First-principles data

compound; case; method; remark; result
Si–Si bond oxidation by H₂O₂ in the presence of HCl in water (Si(SiH₃)₃-SiH₃ cluster model of Si); microsolvated by 3 additional waters, 1 M etchant with its components preassociated, oxidation in a single step; ωB97M-V/C-PCM//B3LYP-D4; this method missed its lab check; "Gibbs energy of activation at 25 °C taken as the largest increase from the reactants or any preceding minimum 133.9 kJ/mol; log₁₀(k_TST/s⁻¹) per bond (25 °C, [preassociated etchant] = 1 M) -10.7"
water attack that cleaves the Zr–N bond of the oxidized zirconium nitride surface model ZrF₃-NHZr(OH)₃ in an aqueous medium; +3 explicit H2O, pure H2O, hydrolysis; PBE0-D3(BJ)/SMD//B3LYP-D4; "this method missed its lab check; the metal has fewer neighbors than in many solids, so may react far more easily than its film; the metal may hold too few waters; ωB97M-V's barriers on metals are below measured ones; forms with a further bridge, which can be much lower, were left out"; "Gibbs energy of activation at 25 °C taken as the largest increase from the reactants or any preceding minimum 52.8 kJ/mol; log10(k_Eyring/s⁻¹) per bond at 25 °C in pure water 3.5"
aqueous Si-O scission with HF₂⁻ as the etching species (Si(OH)₂F-OSiH₃ cluster for SiO₂); microsolvated by 4 extra waters, 1 mol/L etchant, associative route, not the most favorable path found; r2SCAN-D4/SMD//B3LYP-D4; this method missed its lab check; Gibbs energy of activation at 25 °C taken as the largest increase from the reactants or any preceding minimum 30.4 kJ/mol
Si-H oxidation in SiH₂(SiH₃)-H by H₂O₂ with NH₃ in water (Si cluster model); multi-step oxidation pathway, 3 extra explicit waters, 1 mol L⁻¹ pre-associated etchant; r2SCAN-D4/SMD//B3LYP-D4; this method missed its lab check; "Gibbs energy of activation at 25 °C taken as the largest increase from the reactants or any preceding minimum 66.8 kJ/mol; log₁₀(k_TST/s⁻¹) per bond (25 °C, [preassociated etchant] = 1 M) 1.1"
aqueous cleavage of the Sc-N bond of ScF₂(H₂O)-NHSc(OH)₂(H₂O) (a cluster model of ScN) by H₂O₂ (keeping its O-O bond); explicit solvation by 3 extra H2O, etchant conc. 1 M, alternate mechanism to the lowest found, via initial addition of the new ligand to the metal; ωB97M-V/SMD//B3LYP-D4; "this method missed its lab check; the metal has fewer neighbors than in many solids, so may react far more easily than its film; the metal may hold too few waters; ωB97M-V's barriers on metals are below measured ones; forms with a further bridge, which can be much lower, were left out"; Gibbs energy of activation at 25 °C taken as the largest increase from the reactants or any preceding minimum 58.7 kJ/mol
Hf–O rupture in Hf(OH)₃–OZr(OH)₃ by OH⁻ in aqueous medium (cluster model, doped or mixed HfO₂); hydrolysis in 1 M etchant with 3 extra explicit solvent waters; ωB97M-V/SMD//B3LYP-D4; "this method missed its lab check; the metal has fewer neighbors than in many solids, so may react far more easily than its film; the metal may hold too few waters; ωB97M-V's barriers on metals are below measured ones; forms with a further bridge, which can be much lower, were left out"; "Gibbs energy of activation at 25 °C taken as the largest increase from the reactants or any preceding minimum 62.4 kJ/mol; decadic logarithm of the Eyring–Polanyi rate per bond in s⁻¹ at 25 °C with etchant at 1 mol dm⁻³ 1.9"
aqueous Si-Ge scission with OH⁻ as the etching species (Si(GeH₃)(OH)F-GeH₃ cluster for SiGe); extra explicit waters: 3, etchant: 1 M, mechanism: associative; ωB97M-V/C-PCM//B3LYP-D4; "this method missed its lab check; ωB97M-V's barriers for Ge and SiGe are far above those from measured etch rates"; "Gibbs energy of activation at 25 °C taken as the largest increase from the reactants or any preceding minimum 41.1 kJ/mol; decadic logarithm of the Eyring–Polanyi rate per bond in s⁻¹ at 25 °C with etchant at 1 mol dm⁻³ 5.6"
aqueous-phase scission of the indium–arsenic bond in In(OH)₂(H₂O)-AsH₂ (a molecular model for InAs) by HF; 2 extra explicit H2O, [etchant] = 1 M, incoming ligand coordinates to the metal first; r2SCAN-D4/SMD//B3LYP-D4; "this method missed its lab check; the metal has fewer neighbors than in many solids, so may react far more easily than its film; the metal may hold too few waters; ωB97M-V's barriers on metals are below measured ones"; "Gibbs energy of activation at 25 °C taken as the largest increase from the reactants or any preceding minimum 91.1 kJ/mol; decadic logarithm of the Eyring–Polanyi rate per bond in s⁻¹ at 25 °C with etchant at 1 mol dm⁻³ -3.2"
aqueous oxidation of the Si-Si bond of Si(OH)3-SiH2PH2 (a cluster model of phosphorus-doped silicon) by H2O2; stepwise oxidative pathway, 1 M etchant, 3 added explicit waters; LC-ωPBE-D3(BJ)/SMD//B3LYP-D4; this method missed its lab check; "Gibbs energy of activation at 25 °C taken as the largest increase from the reactants or any preceding minimum 126.9 kJ/mol; decadic logarithm of the Eyring–Polanyi rate per bond in s⁻¹ at 25 °C with etchant at 1 mol dm⁻³ -9.4"
reaction of H₃O⁺(aq) with the SiO₂ model cluster Si(OH)₃-OSi(OH)₃ that hydrolyzes the Si–O bond; microsolvated by 6 extra waters, 1 mol/L etchant, associative route, not the most favorable path found; r2SCAN-D4/SMD//B3LYP-D4; "this method missed its lab check; probably too high, as the hydronium must stay beside the bond"; Gibbs energy of activation at 25 °C taken as the largest increase from the reactants or any preceding minimum 71.6 kJ/mol
aqueous-phase reaction in which the HO₂⁻ anion oxidizes the Si-H bond of a Si(SiH₃)F₂-H cluster used to model silicon; explicit solvation by 3 extra H2O, etchant conc. 1 M, nonconcerted oxidation, alternate mechanism to the lowest found; DLPNO-CCSD(T)/CBS//B3LYP-D4 plus ωB97M-V/SMD solvation; "this method missed its lab check; rough, as a constrained structure stands in for a saddle"; Gibbs energy of activation at 25 °C taken as the largest increase from the reactants or any preceding minimum 81.7 kJ/mol
Si–Si bond cleavage in the silicon cluster model Si(SiH₃)₃-SiH₃ by OH⁻ in the presence of N(CH₃)₄⁺ in aqueous solution; associative route in 1 M pre-associated etchant with 3 extra explicit solvent waters; ωB97M-V/C-PCM//B3LYP-D4; this method missed its lab check; "Gibbs energy of activation at 25 °C taken as the largest increase from the reactants or any preceding minimum 54.9 kJ/mol; log₁₀(k_TST/s⁻¹) per bond (25 °C, [preassociated etchant] = 1 M) 3.2"
Si–C cleavage reaction Si(OSiH₃)(OH)₂–CH₃ + H2O in aqueous solution (ethylenediamine-assisted, cluster model of low-k OSG); extra explicit waters: 3, etchant: 1 M, mechanism: associative; ωB97M-V/SMD//B3LYP-D4; this method missed its lab check; "Gibbs energy of activation at 25 °C taken as the largest increase from the reactants or any preceding minimum 147.9 kJ/mol; decadic logarithm of the Eyring–Polanyi rate per bond in s⁻¹ at 25 °C with etchant at 1 mol dm⁻³ -13.1; log k_2 (Eyring, per bond, k_2 in M⁻¹ s⁻¹, 25 °C, infinite dilution) -13.1"
aqueous HO₂⁻ oxidizing the Si-Si bond of the SiGe model cluster Si(OH)₃-Si(GeH₃)₃; stepwise oxidative pathway, 1 M etchant, 3 added explicit waters; LC-ωPBE-D3(BJ)/SMD//B3LYP-D4; this method missed its lab check; "Gibbs energy of activation at 25 °C taken as the largest increase from the reactants or any preceding minimum 70.2 kJ/mol; decadic logarithm of the Eyring–Polanyi rate per bond in s⁻¹ at 25 °C with etchant at 1 mol dm⁻³ 0.5"
aqueous oxidation of the Ge-Si bond of Ge(OH)2-Si on an edge of a ten-atom cage cut from silicon and capped with H, as on a (100) face, with Si elsewhere (a cluster model of SiGe) by H2O2; stepwise oxidative pathway, 1 M etchant, 3 added explicit waters; LC-ωPBE-D3(BJ)/SMD//B3LYP-D4; "this method missed its lab check; ωB97M-V's barriers for Ge and SiGe are far above those from measured etch rates"; "Gibbs energy of activation at 25 °C taken as the largest increase from the reactants or any preceding minimum 118.9 kJ/mol; decadic logarithm of the Eyring–Polanyi rate per bond in s⁻¹ at 25 °C with etchant at 1 mol dm⁻³ -8.0"
cleavage of the Si-H bond of SiH₂(GeH₃)-H (a cluster model of SiGe) by F⁻ with NH₄⁺ in aqueous solution; associative route in 1 M pre-associated etchant with 3 extra explicit solvent waters; ωB97M-V/SMD//B3LYP-D4; this method missed its lab check; "Gibbs energy of activation at 25 °C taken as the largest increase from the reactants or any preceding minimum 95.0 kJ/mol; log₁₀(k_TST/s⁻¹) per bond (25 °C, [preassociated etchant] = 1 M) -3.8"